Computed values

Within r2SCAN + Landauer transport, the Σ17 (410)[001] symmetric tilt grain boundary in rock-salt TiN (remark: this method missed its lab check on pure metals' clean boundaries; may not be converged) is found to have a resistance-area product of 2.72 fΩ m², a R̄ of 76.1 % and a ballistic Landauer conductance per unit area of 0.2796 ×10¹⁵ S/m².
the gas-phase reaction [SiH2]2 → 2 SiH2 was studied in r2SCAN-D4//PBE0-D3(BJ) (remark: not checked against measurements), where its enthalpy change of dissociation at 298 K equals 295.8 kJ/mol.
Within transition-state theory on r2SCAN+rVV10, the reaction [CHO2]* + Mo(CO)6 → [CHO2]Mo(CO)5* + CO at a full inhibitor layer of HCOOH (bound by HCOOH + NH2* → CHO2* + NH3; 4.3 per nm²), less one molecule per cell, on amorphous Si3N4 with 4.3 NH2 and 4.3 NH per nm² (1.16 nm² cell, gas at 10 Pa) (remark: not checked against measurements; its edge-sharing tetrahedra may be unusually reactive; one patch of a glass that a learned potential made; the slab has a lower form; with estimated vibrations) is found to have a lg(r_net / s⁻¹) per site, competing pathways excluded, T = 150 °C of -7.3, a lg(r_net / s⁻¹) per site, competing pathways excluded, T = 250 °C of -5.8 and a lg(r_net / s⁻¹) per site, competing pathways excluded, T = 350 °C of -4.7.
An O atom (bonded to 1 Ga and 2 Zn; 3.72 Å from the defect) at interstitial H (charge +1; as a hydroxyl; nearest metals In at 2.6 Å, In at 2.6 Å, Zn at 2.8 Å, Ga at 3.0 Å and Ga at 3.0 Å) in InGaZnO4 (amorphous, low density, 5.53 g/cm³) was studied in DFT-r2SCAN (remark: such values missed their lab check; a learned potential made the glass), where its ¹⁷O quadrupolar coupling constant C_Q equals 5.40 MHz and its quadrupole asymmetry parameter η equals 0.69.
V_O defect in amorphous In-Ga-Zn oxide, In/Ga/Zn = 5/1/6 (mean over sites, EF = E_CBM, vs. ½O2) was studied in DFT-r2SCAN (remark: a learned potential made the glass; not checked against measurements), where its energy of formation for charge state +2 equals 2.55 eV.
Within r2SCAN+rVV10, the Cu monomer on a monolayer of Pt strained pseudomorphically to Ir(111) (remark: the added element's arrangement is assumed) is found to have a nearest-neighbor Pt distance at the saddle point of the minimum-barrier hop of 2.43 Å, a height h at the TS of the most favorable hop, above the top atom of the clean surface of 1.96 Å, a QTAIM (Bader) charge at the saddle point of the lowest-barrier hop of 0.36 e and a Hirshfeld spin moment (absolute value) of the diffusing adatom at the top of the lowest hopping barrier of 0.00 μB.
BaTiO3 in its perovskite form ((110) epilayer with 0% biaxial strain, sp. gr. R3m, pseudocubic a ≤ b) was studied in r2SCAN+rVV10 (remark: not checked against measurements), where its average polar shift of Ti in the a direction equals 0.108 Å, its avg. Ti polar shift ∥ b equals 0.108 Å and its mean polar displacement Δ_Ti along c equals 0.106 Å.
Within rev-vdW-DF2, an ordered monolayer of the thiol C6H6S (R-SH → RS* + ½ H2, R = phenyl) on bare (111)-oriented copper surface (areal density 4.55 nm⁻², 2-molecule supercell) (remark: without the metal adatoms that real thiolates bind) is found to have a number of adsorbate–surface bonds averaged over the molecules of 3 per molecule and an avg. bond length, adsorbate S to substrate Cu of 2.40 Å.
Within DFT-HSE06, Nb on Si's site in a stack of amorphous SiO2 between Ru(0001) electrodes with 1.1 more O per nm² (2.5 Å from the electrode's outermost atomic layer at interface 1, bonded to 4 O, 10.5×10¹³ cm⁻²) (remark: one site in one model; run without spin) is found to have a defect-induced gain in Bader electrons of the electrode of 0.39 and a net atomic charge of Nb from Bader analysis of 2.63 e.
Tetrakis(dimethylamido)hafnium adsorbed on a full inhibitor layer of butanethiol (bound by BuSH + OH* → C4H9S* + H2O; 4.1 per nm²), less one molecule per cell, on model native oxide of Mo: a-MoO3, 4.1 OH nm⁻² (1.46 nm² slab cell, gas phase at 10 Pa) was studied in transition-state theory on HSE06-D3(BJ)//r2SCAN+rVV10 (remark: not checked against measurements; one patch of a glass that a learned potential made; with estimated vibrations), where its base-10 logarithm of the equilibrium fractional coverage of the intact adsorbate at 250 °C, without reactions equals -8.6.
Within harmonic transition-state theory on rev-vdW-DF2, the AlH(CH3)2Cl* + TaCl4* → Al(CH3)2Cl* + TaHCl4* step on the (110) surface of Al3Ta with Al termination (remark: this method missed its lab check on barriers; the barrier may be too low, as DFT didn't follow the whole path; a much lower path may exist) is found to have a log10 of the reverse rate constant in s⁻¹ at 300 °C, per site at unit coverages of 1.2.
Within r2SCAN+rVV10, an isolated slab with 6 metal-atom layers built from bulk ferroelectric Pca21 HfO2 in the (010) orientation (c as the polar axis, 2 O removed from each side per 26 Å² cell, 2 F added for every O removed) (remark: not checked against measurements) is found to have an in-plane surface stress τ in the direction of the 5.04 Å cell vector (positive in tension) of 0.93 N/m, an in-plane surface stress normal to the 5.04 Å lattice vector (positive = tensile) of 2.17 N/m and a magnitude of the surface shear stress along the 5.04 Å cell edge of 0.00 N/m.